[r2SCAN meta-GGA] Ca2LaPaN4 (space group P2/m): hole mass (along c) = 1.5 m_e, hole mass (along b) = 5.9 m_e, hole mass (normal to the bc plane) = 9.0 m_e
[r2SCAN meta-GGA] orthorhombic AmZrO3 (space group Pnma, No. 62): energy above hull = 0.0 meV/atom, cohesive energy = 6.74 eV/atom, density = 9.20 g/cm³, formation energy with spin-orbit coupling = -3.416 eV/atom
[r2SCAN+U] triclinic Ba2MgV2Si4O14 (space group P1, No. 1): hole mass (at 3° from the normal to the ac plane) = 39 m_e
[r2SCAN meta-GGA] orthorhombic MgCu5Au7 (space group Imm2, No. 44): states at Fermi level with spin-orbit coupling = 0.28 per eV per atom
[r2SCAN meta-GGA] orthorhombic LuTa3O9 (space group Pnma, No. 62): nearest neighbours (Ta–O) = 1.92 Å, nearest neighbours (Lu–O) = 2.31 Å
[r2SCAN+rVV10] triclinic C14H14O2 (space group P-1, No. 2): bulk modulus = 12 GPa
[r2SCAN meta-GGA] monoclinic Y6Mg3Zn (space group P21/m, No. 11): magnetisation = 0.054 T, spin polarisation at Fermi level = 5 %
[HSE06 hybrid DFT] monoclinic Cs3Rb2NaCl6 (space group C2/m, No. 12): calculated least direct gap = 6.16 eV, calculated band gap with spin-orbit coupling = 6.12 eV
[HSE06 hybrid DFT] orthorhombic Ba3Ti2S7 (space group Cmmm, No. 65): calculated least direct gap = 0.62 eV, calculated band gap with spin-orbit coupling = 0.58 eV, calculated least direct gap with spin-orbit coupling = 0.58 eV
[r2SCAN+rVV10] rhombohedral KPaAs2 (space group R-3m, No. 166): nearest neighbours (Pa–As) = 2.85 Å, nearest neighbours (K–As) = 3.38 Å
[r2SCAN+rVV10] triclinic C6H12CaO14P2 (space group P-1, No. 2): electron mass (at 17° from [1−10]) = 1.5 m_e, electron mass (at 15° from [110]) = 6.3 m_e
[r2SCAN+rVV10] triclinic C16H11N3PtS4 (space group P-1, No. 2): energy above hull = 304 meV/atom, cohesive energy = 5.09 eV/atom, density = 2.36 g/cm³, formation energy with spin-orbit coupling = 0.102 eV/atom